First-principles data

We ran r2SCAN + T-matrix and Boltzmann transport on Hf on the Al site (Hf_Al) in zinc-blende aluminium arsenide ([defect] = 1×10²⁰ cm⁻³, q = +1, ignoring scattering from mobile carriers) (remark: this method missed its lab check on dopants that give free carriers; the defect's scattering is probably a little low) and found that its mean phonon-defect scattering rate τ⁻¹ at 0.5 THz from the force-constant perturbation V_K alone is 0.029 ns⁻¹, its mean phonon-defect scattering rate τ⁻¹ at 1 THz from the force-constant perturbation V_K alone is 0.52 ns⁻¹, its mean phonon-defect scattering rate τ⁻¹ at 1.5 THz from the force-constant perturbation V_K alone is 3.4 ns⁻¹, its mean phonon-defect scattering rate τ⁻¹ at 2 THz from the force-constant perturbation V_K alone is 16 ns⁻¹, its mean phonon-defect scattering rate τ⁻¹ at 3 THz from the force-constant perturbation V_K alone is 56 ns⁻¹ and its mean phonon-defect scattering rate τ⁻¹ at 4 THz from the force-constant perturbation V_K alone is 37 ns⁻¹.

We ran PBEsol (partly with r2SCAN force constants) + T-matrix and Boltzmann transport on Gd on the Mg site (Gd_Mg) in periclase (magnesium monoxide) ([defect] = 1×10²⁰ cm⁻³, q = +1, ignoring scattering from mobile carriers) (remark: the same calculation in r2SCAN missed its lab check on dopants that give free carriers; the defect's scattering is probably a little low) and found that its mean phonon-defect scattering rate τ⁻¹ at 2 THz from the force-constant perturbation V_K alone is 0.10 ns⁻¹, its mean phonon-defect scattering rate τ⁻¹ at 3 THz from the force-constant perturbation V_K alone is 0.78 ns⁻¹, its mean phonon-defect scattering rate τ⁻¹ at 4 THz from the force-constant perturbation V_K alone is 3.3 ns⁻¹, its mean phonon-defect scattering rate τ⁻¹ at 6 THz from the force-constant perturbation V_K alone is 27 ns⁻¹, its mean phonon-defect scattering rate τ⁻¹ at 8 THz from the force-constant perturbation V_K alone is 110 ns⁻¹ and its mean phonon-defect scattering rate τ⁻¹ at 12 THz from the force-constant perturbation V_K alone is 200 ns⁻¹.